Computed values

- GeSbScTe4, two-dimensional crystal: DFT-r2SCAN (remark: doubtful) electron affinity (EA) 4.49 eV
- HfZrNi2Si4 [Pm], +3% biaxial strain in the (001) plane: RPBE computed band gap 0.00 eV
- InGaSe2 [R3m], +2% biaxial strain in the (0001) plane, other dimensions held: DFT (LDA) lowest optical phonon frequency at Γ (imaginary shown as negative) 46.38 cm-1
- O5SbTa [Cmcm]: mBJ directionally averaged hole effective mass (harmonic mean) 2.961 mₑ